When an Au_Hf center in baddeleyite-type HfO2 (M_tot = 0 μ_B at q = -1, M_tot = 1 μ_B at q = -2) is calculated with r²SCAN (remark: such energies were too low in their lab check), the vertical photoluminescence energy for electron capture at charge -1 is 0.67 eV and the optical ionization energy (vertical) for electron detrapping from charge -2 is 3.08 eV. When NMe3 adsorbed on fluorinated α-Al2O3(0001), with 15.3 bridging F per nm² (associative (non-dissociative) adsorption at 0.73 nm⁻²) is calculated with RPBE-D3//r2SCAN+rVV10 (remark: not checked against measurements), the adsorption energy, negative when adsorption is favourable is -0.37 eV. When CoSi2 (space group Fm-3m) (fluorite-type structure, under a constant hydrostatic pressure of 4 GPa, in shear on (001) along [110], other stresses relaxed, stress and strain counted from the hydrostatic state) is calculated with r²SCAN (remark: the structure may change to another form before the highest stress; past the first instability in r2SCAN), the enthalpy per atom relative to the unsheared state at a shear strain of 28% is 258.4 meV atom⁻¹, the enthalpy per atom relative to the unsheared state at a shear strain of 31.5% is 330.6 meV atom⁻¹, the enthalpy per atom relative to the unsheared state at a shear strain of 35% is 409.5 meV atom⁻¹, the enthalpy per atom relative to the unsheared state at a shear strain of 38.5% is 491.9 meV atom⁻¹ and the enthalpy per atom relative to the unsheared state at a shear strain of 42% is 572.9 meV atom⁻¹. We ran PW6B95-D3(BJ)//ωB97X-D3(BJ) on the gas-phase ligand-exchange reaction MoO2Br2 + Al(C2H5)3 → MoO2(C2H5)Br + Al(C2H5)2Br (remark: not checked against measurements) and found that its ΔH‡(298 K) relative to separated reactants on the singlet surface is -51.7 kJ/mol. We ran PBE0-D3(BJ)//ωB97X-D3(BJ) on gaseous IrBr2⁺ (quintet, cation of: iridium dibromide) (remark: a ground state's spin is unsure) and found that its electronic energy of the triplet state with respect to the quintet state is 0.20 eV. When an O atom (bonded to 4 In at 2.14 to 2.34 Å) in amorphous In2O3 (defect-free, melt-quenched sample 4) is calculated with HSE06 on r2SCAN geometries (remark: such values missed their lab check; a learned potential made the glass), the ¹⁷O C_Q is 2.32 MHz. When In (space group I4/mmm, tetragonal) (body-centred tetragonal structure, in tension along [110], other stresses relaxed) is calculated with PBEsol (remark: in r2SCAN the structure is unstable, or nearly so, even before it's strained; so low a stress is rough, and there may be a later peak), the σ_true (tension, ε = 2.3%) is 0.11 GPa, the σ_true (tension, ε = 2.5%) is 0.09 GPa and the σ_true (tension, ε = 5%) is -0.11 GPa. We ran r²SCAN on an In atom (with a share of the trapped electrons; neighbours O at 2.11, 2.14, 2.32 and 2.47 Å; nearest metal Ga at 2.64 Å; 1.71 Å from the defect) at an O vacancy (charge 0; the missing O was bonded to 1 In and 2 Ga; nearest metals Ga at 1.6 Å, In at 1.7 Å, Ga at 2.5 Å, Zn at 3.0 Å and Ga at 3.5 Å) in low-density a-InGaZnO4 model with ρ = 5.53 g·cm⁻³ (remark: not checked against measurements; a learned potential made the glass; with the core hole its sign may differ) and found that its In 1s BE shift (initial state only) vs. mean In BE of the defect-free film is 0.24 eV and its change in the atom's initial-state In 1s binding energy on introducing the defect is 0.29 eV.